{"compound": "Ag2HgGeS2Se2", "space_group": "Fmm2", "method": "evGW0@r2SCAN", "calculated band gap Eg [eV]": 0.66}